Computed values

With transition-state theory on HSE06-D3(BJ)//r²SCAN+rVV10, we obtain for the reaction [C4H9O3P]H* + HfCl4 → [C4H9O3P]HfCl3* + HCl at a full inhibitor layer of butylphosphonic acid (bound by BuPO3H2 → PC4H10O3* + H*; 2.8 per nm²) on native oxide of Co metal (wurtzite CoO(0001) model, 5.7 bridging OH groups per nm²) (supercell area 1.40 nm², p_gas = 10 Pa) (remark: not checked against measurements; a chelated product may be lower; the rate leaves out the wait in a deeper state, so may be far too fast; with estimated vibrations) an EA (Arrhenius) for volatile product desorption at 250 °C of 0.42 eV and a log10 of the rate coefficient for desorption of the gaseous product in s⁻¹ at 250 °C of 11.9. Calculations on the reaction C10H23OSi* + H2 → C10H24OSi + H* at a full inhibitor layer of (dimethylamino)dimethyl(octyl)silane (bound by SiMe2(nOct)(NMe2) + H* → SiC10H23* + C2H7N; 2.7 per nm²) on amorphous Al2O3 with 7.2 OH per nm² (1.11 nm² cell) with r²SCAN+rVV10 (remark: one patch of a glass that a learned potential made; the slab has a lower form) yield a length of the new H-Al bond in the product of 1.64 Å. With r²SCAN+rVV10, we obtain for the reaction O-H* + Ru(tmm)(CO)3 → O-Ru(CO)3(tmm·H)* (Ru(tmm)(CO)3 = tricarbonyl(trimethylenemethane)ruthenium) at a full inhibitor layer of butanethiol (bound by BuSH → C4H9S* + H*; 0.7 per nm²) on dried a-SiO2 with strained, exposed Si sites and 1.4 free OH/nm² (1.45 nm² surface unit cell) (remark: not checked against measurements; from a constrained structure, not a true saddle; one patch of a glass that a learned potential made; the slab has a lower form; the true top may be higher) an ETS − E(separated reactants) of 0.45 eV and an ETS(inhibited) − ETS(uninhibited), each at its best site of 0.23 eV. With transition-state theory on r²SCAN+rVV10, we obtain for the reaction O-H* + MoCl5 → O-MoCl4* + HCl at a full inhibitor layer of bis(dimethylamino)dimethylsilane (bound by SiMe2(NMe2)2 + H* → SiC4H12N* + C2H7N; 2.0 per nm²) on β-Si3N4(0001) with 6.0 × 10¹⁴ cm⁻² OH and 6.0 × 10¹⁴ cm⁻² NH (supercell area 1.50 nm², p_gas = 10 Pa) (remark: not checked against measurements; the slab has a lower form; with estimated vibrations) an Arrhenius activation energy of the reaction from the adsorbed state at 400 °C of 2.18 eV, a log10 of the prefactor of the reaction from the adsorbed state in s⁻¹ at 400 °C of 12.2, a log10 of the rate constant from the adsorbed state in s⁻¹ at 400 °C of -4.1 and a log10 γ (γ = reaction probability per collision) at 400 °C of -16.9. With r²SCAN+rVV10, we obtain for MoO2Br2 adsorbed on a full inhibitor layer of bis(dimethylamino)dimethylsilane (bound by SiMe2(NMe2)2 → SiC4H12N* + C2H6N*; 1.3 per nm²) on bare tungsten(110) (1.48 nm² surface unit cell) a minimum interatomic distance between O of the adsorbed molecule and W of the substrate surface of 2.10 Å, a height of the precursor Mo atom above the topmost heavy atom of the undisturbed layer of -0.1 Å and a net Bader charge of the adsorbed molecule of -1.27 e. Calculations on H2 adsorbed on hydroxylated monoclinic ZrO2(-111), with 4.5 bridging OH per nm², carrying the product of O-H* + Mo(MeCp)(CO)2(NO) → O-Mo(CO)2(NO)* + MeCpH (1.33 nm² surface unit cell) with transition-state theory on HSE06-D3(BJ)//r²SCAN+rVV10 (remark: not checked against measurements; the reference surface relaxed to a lower form) yield an Arrhenius parameter Ea of molecular desorption at 250 °C of 0.01 eV, a log10 of the rate constant for non-dissociative desorption in s⁻¹ at 150 °C of 11.9, a log10 of the rate constant for non-dissociative desorption in s⁻¹ at 250 °C of 12.0, a log10 of the rate constant for non-dissociative desorption in s⁻¹ at 350 °C of 12.0 and a log10 of the rate constant for non-dissociative desorption in s⁻¹ at 450 °C of 11.9. With transition-state theory on rev-vdW-DF2//r²SCAN+rVV10, we obtain for the reaction [C4H9S]* + NiCp2 → C5H5* + [C4H9S]Ni(C5H5) (NiCp2 = bis(cyclopentadienyl)nickel) at a full inhibitor layer of butanethiol (bound by BuSH → C4H9S* + ½ H2; 5.6 per nm²), less one molecule per cell, on clean TiN (100) facet (supercell area 1.78 nm², p_gas = 10 Pa) (remark: not checked against measurements; from a constrained structure, not a true saddle; the reference layer relaxed to a lower form; with estimated vibrations) an Arrhenius activation energy of the reaction from the adsorbed state at 250 °C of 4.33 eV, a log10 of the rate constant from the adsorbed state in s⁻¹ at 250 °C of -28.8 and a log10 γ (γ = reaction probability per collision) at 250 °C of -42.6. With r²SCAN+rVV10, we obtain for the reaction [C8H17O3P]H* + RuO4 → [C8H17O3P]RuO3(OH)* at a full inhibitor layer of octylphosphonic acid (bound by OctPO3H2 → PC8H18O3* + ½ H2; 5.4 per nm²), less one molecule per cell, on bare copper(111) (1.48 nm² surface unit cell) (remark: the reference layer relaxed to a lower form) a Bader charge of the reacting H atom at the transition state of 0.64 e and a Bader charge of the reacting Ru atom at the transition state of 1.89 e. Calculations on the reaction Mo(C6H6)2 → C12H11Mo* + H* (by C-H scission, on the surface's metal atoms) on bare cubic TaN(100), distorted (1.54 nm² surface unit cell) with optB88-vdW//r²SCAN+rVV10 (remark: not checked against measurements; a structure isn't fully relaxed; its electronic state is in doubt; the ideal slab's distortion is peculiar to this cell) yield a reaction energy before product desorption, relative to the separated reactants, with the surface annealed of -2.79 eV. With rev-vdW-DF2//r²SCAN+rVV10, we obtain for the reaction Ru(EtCp)2 → C14H17Ru* + H* (by C-H scission; Ru(EtCp)2 = bis(ethylcyclopentadienyl)ruthenium) at a full inhibitor layer of 3-hexyne (bound by hexyne + H* → C6H11*; 2.7 per nm²) on amorphous MoO3 with 4.1 OH/nm² (model of the native oxide on Mo) (1.46 nm² surface unit cell) (remark: not checked against measurements; one patch of a glass that a learned potential made) a ΔE, separated reactants → adsorbed products of 0.12 eV. Calculations on the reaction O-H* + Hf(OiPr)4 → O-Hf(OiPr)3* + iPrOH (Hf(OiPr)4 = tetraisopropoxohafnium) at a full inhibitor layer of (dimethylamino)trimethylsilane (bound by SiMe3(NMe2) + H* → SiC3H9* + C2H7N; 2.5 per nm²), less one molecule per cell, on amorphous HfO2 with 6.7 OH/nm² (supercell area 1.19 nm², p_gas = 10 Pa) with transition-state theory on r²SCAN+rVV10 (remark: not checked against measurements; one patch of a glass that a learned potential made; with estimated vibrations) yield a log10 of the prefactor of the reaction from the adsorbed state in s⁻¹ at 250 °C of 9.1 and a log10 of the rate constant from the adsorbed state in s⁻¹ at 250 °C of 9.7. With transition-state theory on r²SCAN+rVV10 (no better than guessing on published processes), we obtain for the initial uptake of bis(cyclopentadienyl)dimethylhafnium with no inhibitor on clean Co(0001) compared with amorphous SiO2 with an OH density of 4.1 nm⁻² (precursor partial pressure 10 Pa) (remark: this method missed its lab check on sticking probabilities; first steps on ideal surfaces, not a film's selectivity; one patch of a glass that a learned potential made; the slab has a lower form; this approach missed its lab check on selectivity; uptake on Co(0001) may be too high) a log10(R_Co(0001)/R_SiO2) for uptake at 150 °C of 0.0, a log10(R_Co(0001)/R_SiO2) for uptake at 250 °C of 0.0 and a log10(R_Co(0001)/R_SiO2) for uptake at 350 °C of 0.3. With HSE06-D3(BJ)//r²SCAN+rVV10, we obtain for the reaction Si(nPr)(OMe)3 → Si(nPr)(OMe)2* + OMe* (with one of the surface's OH pulled off it and onto the Si in the product's settled form, so that the unit has no bond to the surface; Si(nPr)(OMe)3 = trimethoxy(propyl)silane) on Cu2O(100) with 5.6 bridging OH per nm² (a model of copper's native oxide) (1.43 nm² cell) (remark: not checked against measurements; a product has no bond to the surface, and might desorb) a reaction energy before product desorption, relative to the separated reactants, with the surface annealed of -1.29 eV. Calculations on the reaction HfCl4 → HfCl3* + Cl* at a full inhibitor layer of pyridine (bound by pyridine → C5H4N* + ½ H2; 4.2 per nm²), less one molecule per cell, on bare platinum(111) (supercell area 1.67 nm², p_gas = 10 Pa) with transition-state theory on rev-vdW-DF2//r²SCAN+rVV10 (remark: not checked against measurements; from a constrained structure, not a true saddle; the inhibitors move aside, over an unknown barrier; the product can fall back, so it assumes a further step that takes 1 s; the top may be a constrained point on the way into the layer; with estimated vibrations) yield a log10 of the site-normalised net rate (s⁻¹) at 150 °C, parallel reactions not considered of -1.1, a log10 of the site-normalised net rate (s⁻¹) at 250 °C, parallel reactions not considered of -3.3 and a log10 of the site-normalised net rate (s⁻¹) at 350 °C, parallel reactions not considered of -4.7. Calculations on the reaction [C4H9S]* + Ru(EtCp)2 → EtCp* + [C4H9S]Ru(EtCp) (Ru(EtCp)2 = bis(ethylcyclopentadienyl)ruthenium) at a full inhibitor layer of butanethiol (bound by BuSH → C4H9S* + ½ H2; 5.0 per nm²), less one molecule per cell, on (2×1) oxygen-covered Mo(110) surface (½ ML in threefold sites) (1.82 nm² surface unit cell) with optB88-vdW//r²SCAN+rVV10 (remark: not checked against measurements; the reference layer relaxed to a lower form) yield a reaction energy from the separated reactants to the separated products of 3.24 eV. Calculations on the reaction [C2H5O]* + MoCl5 → Cl* + [C2H5O]MoCl4* at a full inhibitor layer of ethanol (bound by EtOH → C2H5O* + H*; 5.1 per nm²), less one molecule per cell, on pristine C54-TiSi2(001) (supercell area 1.57 nm², p_gas = 10 Pa) with transition-state theory on optB88-vdW//r²SCAN+rVV10 (remark: not checked against measurements; from a constrained structure, not a true saddle; the product can fall back, so it assumes a further step that takes 1 s; the slab has a lower form; with estimated vibrations) yield a log10 of the site-normalised net rate (s⁻¹) at 250 °C, parallel reactions not considered of -6.5, a log10 of the site-normalised net rate (s⁻¹) at 400 °C, parallel reactions not considered of -4.7 and a log10 of the site-normalised net rate (s⁻¹) at 550 °C, parallel reactions not considered of -4.6.